Computed values

| Crystal | Symmetry | System | Functional | Result | observed |
|---|---|---|---|---|---|
| monoclinic YGa₂AlAs₄ | Pm | - | HSE06@PBE | computed band gap 1.19 eV | - |
| HgBr | I4/mmm | -0.8% uniaxial strain along [100] | HSE06@PBE | computed band gap 2.69 eV | - |
| cubic perovskite lead metastannate | - | - | r2SCAN+rVV10 | electron band mass 0.27 m0 | - |
| trigonal Sn₂Ga₂Te₅ | P-3m1 | lattice fixed to that of Ge₂Ga₂Te₅ | r2SCAN+rVV10 | ⟨dNN⟩ 2.869 Å; average distance from the Sn site to its 6 nearest neighbors 3.025 Å | - |
| orthorhombic ordered In₀.₅Al₀.₅P₀.₅Sb₀.₅ | Pmm2 | - | GGA-PBE | computed smallest valence-to-conduction band gap at the same k-point 0.315 eV | - |
| monoclinic NaLiNbO₂ | Cm | - | GGA-PBE | volume 12.9 Å^3/atom | - |
| gallium telluride | - | 2D slab, biaxial in-plane strain ε = +6% | WC | IP 5.23 eV | - |
| tetragonal YInAl₂N₄ | P4/mmm | - | r²SCAN | electron band mass 0.19 m0 | - |
| trigonal CaSc₂Si₂O₈ | P-3c1 | -1.6% (0001) biaxial strain | HSE | computed smallest valence-to-conduction band gap at the same k-point 6.371 eV | - |
| In2GaSe3 | - | sheet, +1% uniaxial strain along a shortest lattice vector | HSE06@PBE | IP 6.24 eV | - |
| cubic selenium | Pm-3m | - | r2SCAN+rVV10 | bulk modulus B0 82 GPa | Se (phase not stated): bulk modulus = 9.1 GPa (measurement temperature between 1 and 300 K) |
| tetragonal ordered Cs₀.₅Rb₀.₅I | P4/mmm | - | GGA-PBEsol | computed smallest valence-to-conduction band gap at the same k-point 3.471 eV | - |
| tetragonal ordered AlP₀.₅As₀.₅ | P-4m2 | - | GGA-PBE | θD from elastic constants 448.4 K | - |
| trigonal ordered GeS₀.₈Se₁.₂ | P-3m1 | under biaxial strain of +3.6% in the (0001) plane, other dimensions fixed | rev-vdW-DF2 | ⟨dNN⟩ 2.564 Å; minimum distance from S to its nearest neighbors 2.511 Å; largest S–ligand distance in the first coordination shell 2.522 Å | - |
| Ta2RuN3 | P-62m | - | GGA-PBE | heat of formation -0.72 eV atom⁻¹ | - |
| monoclinic YSc₂InN₄ | C2/m | - | GGA-PBEsol | volume 12.3 Å^3/atom | - |